Simulation summary

We ran PET-OMat-S (machine-learned potential) on VFeSb (space group F-43m) and found that its arithmetic mean of the Voigt and Reuss shear moduli is 61.01 GPa, its VRH-averaged elastic modulus E is 161.2 GPa, its stiffness matrix element C11 is 280.7 GPa, its stiffness matrix element C12 is 84.90 GPa, its stiffness matrix element C44 is 44.02 GPa and its νH is 0.321.

When Ti2PbSrO6 (space group P4/mmm) (ε_biax = +2.4% in the (001) plane) is calculated with PET-OMAD-S (machine-learned potential), the atomic volume is 12 Å^3/atom.

When VTiTaC3 (space group I4mm) (-1.6% biaxial strain in the (001) plane) is calculated with DFT (PBEsol), the unit-cell parameter a is 3.000 Å, the unit-cell parameter c is 12.94 Å, the theoretical density is 9.006 g/cm3, the mean nearest-neighbor separation is 2.084 Å, the shortest Ti nearest-neighbour distance is 2.081 Å and the d_max from Ti to its first coordination shell is 2.233 Å.

We ran rev-vdW-DF2 on an ultrathin sheet of Sn2SSe and found that its EA is 3.6 eV.

We ran AM05 on MnB2 (space group P6/mmm) (+1.5% biaxial strain in the (0001) plane) and found that its D(E) averaged from about 0.4 eV below to about 0.4 eV above EF is 0.277 states/eV per atom, its max. atomic spin moment ms is 2.155 μB, its strain energy Es is 6.265 meV/atom and its half-trace of the in-plane stress tensor (compression negative) is 9.265 GPa. As measured, unstrained MnB2 (P6/mmm) has an ordered moment of 2.6 μB (for Mn, 77 K).

We ran PBE0 on Hf2LaKO6 (space group Amm2) and found that its calculated smallest direct gap is 6.132 eV.

When ZrCdCSe (space group P3m1) (uniaxial strain ε = +1% along [0001]) is calculated with PBE+D2, the atomic volume is 22 Å^3/atom.

When TiZr4N5 (space group R-3m) is calculated with DFT-LDA, the D(E) averaged from about 0.2 eV below to about 0.2 eV above EF is 0.357 states/eV per atom.

When TaTiSi (space group Pnma) is calculated with DFT (PBEsol), the ΔHf is -0.6 eV atom⁻¹.

We ran LDA (VWN) on Pb2Fe3 (space group R-3m) and found that its D(E) averaged from about 0.2 eV below to about 0.2 eV above EF is 0.621 states/eV per atom, its spin polarization around the Fermi energy is 7.82 % and its max. atomic spin moment ms is 2.143 μB.

We ran DFT (r2SCAN) on ZrSnSe4 (space group I-4) (ε_biax = +3% in the (001) plane) and found that its atomic volume is 34 Å^3/atom.

We ran DFT (PBEsol) on TaSi5C6 (space group P3m1) and found that its theoretical density is 4.971 g/cm3, its mean nearest-neighbor separation is 1.908 Å, its unit-cell parameter a is 3.115 Å, its unit-cell parameter c is 15.64 Å and its mean distance d_avg of the 4 nearest atoms from the Ta site is 2.061 Å.